First-principles data

- rutile-structured TiO2 with 2 yttrium substituted for titanium and 1 missing oxygen atom per 8 formula units, lowest arrangement found, (001) film at -2% biaxial strain, space group Imm2, the ideal rutile cell's axes a ≤ b, single domain at 0 K and fixed strain: DFT-PBEsol (remark: the same calculation in r2SCAN+rVV10 missed its lab check; undoped rutile TiO2 comes out much too soft) ΔD/(ε_0 ΔE) normal to the film between E = ±1 MV/cm 57.8, out-of-plane polarization change ΔP_⊥ under an applied field of 1 MV/cm 5.03 μC cm⁻², stored energy density at an out-of-plane field of 1 MV/cm 2.50 J/cm³